Computed values

* CO2B2F6 in P-1, triclinic: r2SCAN+rVV10 formation energy -2.6 eV/atom
* TiZnLi2O4 in C2/m, monoclinic, nonmagnetic calculation: r2SCAN+U formation energy -2.5 eV/atom
* BeSiP2 in Pca21: r2SCAN formation energy -0.4 eV/atom
* GaTc2Ti in Fm-3m, cubic: PBEsol formation energy -0.3 eV/atom
* ordered Cs1.5Rb0.5PbSi in P-42c, tetragonal: HSE06 formation energy -0.2 eV/atom
* Cs2MgGeTe4 in I-42m: r2SCAN+rVV10 formation energy -0.9 eV/atom
* TcMo2 in I4/mmm, tetragonal, nonmagnetic calculation: r2SCAN formation energy 0.0 eV/atom
* Lu3ZrN4 in Pm-3m: r2SCAN formation energy -2.1 eV/atom
* SrThAsP in I41md: r2SCAN+rVV10 formation energy -1.6 eV/atom
* La3N2F3 in C2/m, monoclinic: r2SCANh formation energy -3.0 eV/atom
* GaBa2PSe2 in Pnma, orthorhombic: r2SCAN formation energy -1.6 eV/atom
* Rh4AgIn5 in R-3m: r2SCAN formation energy -0.4 eV/atom
* Fe2Pt2O7 in P-1: r2SCAN+U formation energy -1.1 eV/atom
* Pt2CsS3 in R-3m, rhombohedral: optB86b-vdW formation energy -0.7 eV/atom
* TlRh2Zr2Li2Sb in I-42d, tetragonal: r2SCAN+rVV10 formation energy -0.7 eV/atom
* PtMgH in P-6m2, hexagonal: r2SCAN+rVV10 formation energy -0.3 eV/atom
* IrZnSbSeS in Pca2_1, orthorhombic: r2SCAN+rVV10 formation energy -0.7 eV/atom
* Sc3RuC4 in Immm: r2SCAN formation energy -0.6 eV/atom
* Ga2InCa2GeSi2O12F in P2_1/m, monoclinic: r2SCAN formation energy -2.6 eV/atom
* SrN2 (strontium pernitride) in I4/mmm, tetragonal: r2SCAN formation energy -0.7 eV/atom
* RhSbTe in P2_13, cubic: r2SCAN formation energy -0.6 eV/atom
* K2GeH2 in P21/m: r2SCAN formation energy -0.2 eV/atom
* FeAlGe in I4mm: r2SCAN formation energy 0.0 eV/atom
* LaTl3S3 in P2_1/m, monoclinic: r2SCAN+rVV10 formation energy -1.2 eV/atom